At the PW91 level, CuAu-ordered AlGaN2 [P-4m2] shows a volume of 11.2 A^3/atom. According to DFT-r2SCAN, copper(I) fluoride [I4/mmm] has a volume of 11.6 A^3/atom. At the DFT (LDA) level, hexagonal dicobalt germanide shows a volume of 10.9 A^3/atom. At the PET-MAD-S 1.6+D3(BJ) (machine-learned potential) level, In5P2Sb3 [R3m] ((11-20) biaxial strain, ε = -2.25%) shows a volume of 29.7 A^3/atom. According to DFT-PBE, ZrHfSe4 [I-4m2] (P = 1.5 GPa) has a volume of 25.9 A^3/atom. According to PET-OMAD-S+D3(BJ) (machine-learned potential), PZT 50/50 [Pmm2] ((010) biaxial strain, ε = +1%) has a volume of 13.4 A^3/atom. At the DFT (LDA) level, Hf2CN [R-3m] shows a volume of 11.6 A^3/atom. According to optB88-vdW, BaCdPF [P4/nmm] has a volume of 23.2 A^3/atom.